Calculated properties

formula & space group & case & functional & remark & result \\
\hline
Ni$_2$B & I4/mcm, #140 & - & r²SCAN & not checked against measurements & ballistic conductance per area (across the (001) plane) 1.10 ×10¹⁵ S/m²; ballistic conductance per area (across the (100) plane) 0.819 ×10¹⁵ S/m²; ballistic conductance per area (across the (110) plane) 0.882 ×10¹⁵ S/m²; ballistic conductance per area (across the (101) plane) 1.04 ×10¹⁵ S/m²; ballistic conductance per area (across the (111) plane) 1.02 ×10¹⁵ S/m²; ballistic conductance per area (mean over all planes) 0.970 ×10¹⁵ S/m² \\
the gas-phase dissociative electron attachment e⁻ + GaMe2(OiPr) → GaMe2 + OiPr⁻ & - & - & PBE0-D3(BJ)//ωB97X-D3(BJ) & not checked against measurements & thermochemical threshold energy at 0 K 2.32 eV \\
tantalum- and nitrogen-doped tetragonal HfO$_2$ (space group P42/nmc) with Ta on 12.5% of the cation sites and N on 6.25% of the anion sites & - & zero stress, one Hf$_{28}$Ta$_4$O$_{60}$N$_4$ special quasirandom structure (SQS) & HSE06 & not checked against measurements; the tetragonal cell is distorted, and is tetragonal only on average & calculated band gap (counting any defect levels) 4.71 eV \\
gaseous MoCp(CO)3⁻ & - & singlet, anion of: tricarbonyl(cyclopentadienyl)molybdenum & ωB97X-D3(BJ) & - & shortest Mo-C distance (center to ligand) 1.932 Å; longest Mo-C distance (center to ligand) 2.388 Å; smallest C-Mo-C angle 88 degrees; largest C-Mo-C angle 89 degrees; smallest C-Mo-Cp angle 126 degrees; largest C-Mo-Cp angle 127 degrees \\
BeO & P6$_3$mc, #186 & (0001) intrinsic stacking fault with ...ABABCBCB... stacking, with a periodicity of 50 Å & HSE06 on r2SCAN geometries & - & calculated band gap narrowing 0.019 eV; valence band edge relative to the perfect crystal's 0.005 eV; conduction band edge relative to the perfect crystal's -0.014 eV; calculated band gap without the fault 9.564 eV \\
Ir(EtCp)(chd) adsorbed on Ir(211) precovered with 7.7 O per nm² & - & 1.82 nm² cell, chd: 1,3-cyclohexadiene & rev-vdW-DF2 & - & net Bader charge on the adsorbate 0.68 e; work function change on adsorption -1.70 eV; highest harmonic wavenumber of the adsorbate 3144 cm-1 \\
alpha-quartz SiO$_2$ & P3$_2$21, #154 & Si-site Ge adjacent to an O vacancy defect, charge -1, spin 1/2, about C1 symmetry, nucleus: Si with 3 O at 1.64 to 1.66 Å and 1 Ge at 2.62 Å, 2.62 Å from the atom with the most spin & DD-PBE0 on HSE06 geometries & a lower, rearranged state exists; the isotropic part lacks core polarization & isotropic ²⁹Si hyperfine coupling a -976 MHz; axial ²⁹Si hyperfine coupling b (A∥ = a + 2b) -34.2 MHz \\
In substituting for one Si atom at a depth of 4.9 Å in Ni/Si-terminated NiSi(111) & - & b < a < c setting & BEEF-vdW on rescaled rev-vdW-DF2 geometries & the same calculation in rev-vdW-DF2 missed its lab check on pure metals & substitution energy (In taken from gaseous InH3 minus 3/2 H2, Si returned to solid Si) -0.70 eV \\
α-Ge & - & Sb at a substitutional site & r²SCAN & - & Bader charge of the Sb atom (defect charge +1) 0.00 e \\
monoclinic HfO$_2$ & - & H in an interstitial position, charge -1, C1 symmetry, local vibrational mode: the highest of 3 & r²SCAN & - & isotope shift of the harmonic wavenumber (D in place of the defect's H) -436.7 cm-1; harmonic H/D wavenumber ratio (D in place of the defect's H) 1.397 \\
diamond cubic Si & Fd-3m & C on Si's site next to interstitial N, charge +1, Cs symmetry, local vibrational mode: the 5th highest of 5 & r²SCAN & - & isotope shift of the harmonic wavenumber (¹³C in place of ¹²C at the defect's C) -15.4 cm-1 \\
NHNH adsorbed on Mo(110) & - & - & RPBE//rev-vdW-DF2 & the same calculation in rev-vdW-DF2 missed its lab check on binding energies & harmonic free energy of adsorption at 10 Pa (200 °C) -1.46 eV; harmonic free energy of adsorption at 10 Pa (300 °C) -1.20 eV; harmonic free energy of adsorption at 10 Pa (400 °C) -0.94 eV \\